{"compound": "fluorinated (0001)-oriented alpha-phase Al2O3, fluorine areal density 15.3×10¹⁴ cm⁻²", "system": "reaction Al* + 3 F* + 2 HBr(g) → Al vacancy + AlFBr2(g) + 2 HF(g) at a top Al atom (originally bonded to 3 O and 3 F), 1.37 nm² cell", "method": "rev-vdW-DF2//r²SCAN+rVV10", "remark": "r2SCAN+rVV10 missed its lab check on which materials etch", "overall reaction energy per atom removed [eV]": 4.50}
{"compound": "MgCl2(10-14)", "system": "reaction Mg* + 2 Cl* + 2 N2H4(g) → Mg vacancy + MgCl2(N2H4)2(g) at a top Mg atom (originally bonded to 5 Cl), 1.56 nm² cell", "method": "ωB97M-V//r²SCAN+rVV10", "remark": "not checked against measurements", "overall reaction energy per atom removed [eV]": 0.72}
{"compound": "CoO (100) surface, no adsorbates", "system": "reaction Co* + 2 Hhfac(g) → Co vacancy holding 2 H + Co(hfac)2(g) at a top Co atom (originally bonded to 5 O), 1.42 nm² cell", "method": "HSE06-D3(BJ)//r²SCAN+rVV10", "remark": "r2SCAN+rVV10 missed its lab check on which materials etch; a structure isn't fully relaxed; another spin state is close in energy", "overall reaction energy per atom removed [eV]": -0.41}
{"compound": "fluorinated β-Ga2O3(010), with 11.6 F per nm²", "system": "reaction Ga* + 3 F* + HCOOH(g) → Ga vacancy + GaF2(HCOO)(g) + HF(g) at a top Ga atom (originally bonded to 3 F and 2 O), 1.37 nm² cell", "method": "rev-vdW-DF2//r²SCAN+rVV10", "remark": "r2SCAN+rVV10 missed its lab check on which materials etch; the surface is metastable, as it has a lower form", "overall reaction energy per atom removed [eV]": 3.60}